Within HSE06, the H_i-P_C complex in 4H-SiC (at the h site of C, total magnetic moment 0 μ_B for q = +2 and 1 μ_B for q = +1, metastable configuration for q = +2) (remark: one charge is never the lowest (negative U); the pair isn't bound at some charges) is found to have a mass-weighted structural difference ΔQ = (Σ mi ΔR_i²)^½ between charge states +2 and +1 of 2.06 amu^½ Å and a maximum displacement of any atom between the q = +2 and q = +1 geometries of 1.35 Å.
Within DD-r2SCAN, the V_N-Ga_Al complex in w-AlN (net spin moment: 0 μB for charge +1, 1 μB for charge 0) is found to have a mass-weighted structural difference ΔQ = (Σ mi ΔR_i²)^½ between charge states +1 and 0 of 1.96 amu^½ Å and a maximum displacement of any atom between the q = +1 and q = 0 geometries of 0.17 Å.
Within DD-r2SCAN, Si on Hf's site next to a vacancy of O in HfZrO4 (space group Pc) (on the O site with 2 Hf + 1 Zr neighbours at a mean 2.11 Å, net spin 1 μB at charge -1 and 0 μB at charge -2) (remark: it has rearranged away from the named sites) is found to have a mass-weighted structural difference ΔQ = (Σ mi ΔR_i²)^½ between charge states -1 and -2 of 3.41 amu^½ Å and a maximum displacement of any atom between the q = -1 and q = -2 geometries of 0.37 Å.
The Lu_Hf-In_Hf complex in baddeleyite-type HfO2 (total magnetic moment 1 μB for q = -1 and 0 μB for q = -2, metastable configuration at q = -1) was studied in HISS (remark: one charge is never the lowest (negative U); the pair isn't bound at some charges), where its mass-weighted structural difference ΔQ = (Σ mi ΔR_i²)^½ between charge states -1 and -2 equals 3.75 amu^½ Å and its maximum displacement of any atom between the q = -1 and q = -2 geometries equals 0.18 Å.
Within DD-r2SCAN, the Ge_Ga-F_N complex in wurtzite GaN (space group P63mc) (net spin moment: 1 μB for charge +2, 0 μB for charge +1) (remark: one charge is never the lowest (negative U); the pair isn't bound at some charges) is found to have a mass-weighted structural difference ΔQ = (Σ mi ΔR_i²)^½ between charge states +2 and +1 of 2.69 amu^½ Å and a maximum displacement of any atom between the q = +2 and q = +1 geometries of 0.33 Å.